Simulation summary

HSE06 hybrid DFT predicts that H substituting for Se in free-standing monolayer 2H-WSe$_2$ (remark: such sites, shapes and spins missed their lab check) has a distance from H to the nearest W atom, charge state q = -1 of 2.04 Å and a Bader charge of H for the defect in charge state -1 of -0.41 e.